clean copper (111) surface, reaction [C4H9S]* + AlEt3 → Et* + [C4H9S]AlEt2 (AlEt3 = triethylaluminium) at a full inhibitor layer of butanethiol (bound by BuSH → C4H9S* + ½ H2; 6.1 per nm²), 1.48 nm² supercell
functional: optB88-vdW//r2SCAN+rVV10
remark: not checked against measurements; a surface atom is drawn up, over an unknown barrier
reaction energy to the adsorbed products, relative to the separated reactants: 0.77 eV
E(separated products) − E(separated reactants): 1.71 eV

clean ruthenium (0001) surface, tetrakis(dimethylamido)hafnium adsorbed on a full inhibitor layer of butyltrihydroxysilane (bound by Si(nBu)(OH)3 → SiC4H11O3* + ½ H2; 5.1 per nm²), less one molecule per cell,, 1.57 nm² supercell
functional: r2SCAN+rVV10
remark: not checked against measurements; the reference layer relaxed to a lower form
molecular adsorption energy, E(surface + molecule) − E(surface) − E(molecule): -0.63 eV

methylated amorphous SiO2 (a model of SiOCH), with 2.8 Si-CH3 and 1.4 OH per nm², carrying the product of O-H* + MoCp2H2 → O-MoH2(C5H5)* + CpH, reaction MoH2(C5H5)* + H2 → MoH3(C5H5)* + H* (with that H on an atom that held the fragment), 1.45 nm² slab cell, gas phase at 10 Pa
functional: transition-state theory on ωB97M-V//r2SCAN+rVV10
remark: not checked against measurements; one patch of a glass that a learned potential made; the slab may have a lower form; with estimated vibrations
Arrhenius activation energy E_a with the adsorbed state as initial state, T = 250 °C: 1.39 eV
decadic logarithm of the rate coefficient in s⁻¹ for reaction out of the adsorbed state at 250 °C: -0.1
common logarithm of the rate coefficient for the reverse process (per second) at 250 °C: 12.0
log10 of the gross forward rate per site in s⁻¹ at 250 °C, not corrected for the reverse reaction: -9.1

amorphous HfO2 with 6.7 OH per nm², reaction O-H* + MoO2Cl2 → O-MoO2Cl* + HCl at a full inhibitor layer of bis(dimethylamino)dimethylsilane (bound by SiMe2(NMe2)2 + H* → SiC4H12N* + C2H7N; 1.7 per nm²), 1.19 nm² cell
functional: HSE06-D3(BJ)//r2SCAN+rVV10
remark: not checked against measurements; a structure isn't fully relaxed; from a constrained structure, not a true saddle; one patch of a glass that a learned potential made
E_TS relative to the separated reactants: -0.96 eV
activation energy from the adsorbed state: 0.77 eV
change in transition-state energy due to the inhibitor (inhibited − uninhibited, most favorable site on each): 0.19 eV

clean tungsten (110) surface, reaction Hf(NMe2)4 → C8H23HfN4* + H* (by C-H scission; Hf(NMe2)4 = tetrakis(dimethylamido)hafnium) at a full inhibitor layer of benzoic acid (bound by PhCOOH → C7H5O2* + ½ H2; 2.0 per nm²), less one molecule per cell,, 1.48 nm² slab cell, gas phase at 10 Pa
functional: transition-state theory on optB88-vdW//r2SCAN+rVV10
remark: not checked against measurements; with estimated vibrations
Arrhenius activation energy E_a with the adsorbed state as initial state, T = 250 °C: 0.33 eV
decadic logarithm of the rate coefficient in s⁻¹ for reaction out of the adsorbed state at 250 °C: 9.9
common logarithm of the rate coefficient for the reverse process (per second) at 250 °C: 8.0
log10 of the fraction of impinging molecules that react at 250 °C: 0.0

clean TiN(100), reaction [C4H7O2]* + MoO2Cl2 → Cl* + [C4H7O2]MoO2Cl* at a full inhibitor layer of butanoic acid (bound by nPrCOOH → C4H7O2* + ½ H2; 5.6 per nm²), less one molecule per cell,, 1.78 nm² supercell
functional: optB88-vdW//r2SCAN+rVV10
remark: not checked against measurements; in the adsorbed product the ligand only bridges to the surface
reaction energy to the adsorbed products, relative to the separated reactants: -1.81 eV